With rev-vdW-DF2, we obtain for RuO4 adsorbed on Ru(0001) already carrying 5.9 CH3 adsorbates per square nanometre (1.02 nm² cell) (remark: an adsorbed state may be short-lived; it may split as it lands) a net Bader charge on the adsorbate of -2.25 e, a work function change on adsorption of 0.99 eV and a highest harmonic wavenumber of the adsorbate of 621 cm-1.